DFT results

Ba2Pb (space group Pnma), (001) surface, 5.3 Å film; r2SCAN; work function: 1.85 eV